First-principles data

## clean Mo(110), surface Mo atom (bonded to H and 10 Mo, and to C of the adsorbate; 0.1 Å above the adsorbate-free surface's top heavy atom) beside intact adsorbed AlHMe2, areal coverage of 0.89 per square nanometer
RPBE ΔSCF on r2SCAN+rVV10 geometries results
remark: its lab check passed, but had no case like this; partly dissociated, with a bond stretched by over 18%; at best metastable, as a reacted form is lower
BE(Mo 3d5/2) relative to the Fermi edge with single-line experimental calibration: 227.76 eV
Mo 3d5/2 chemical shift referenced to the substrate's own Mo 3d5/2 line: -0.14 eV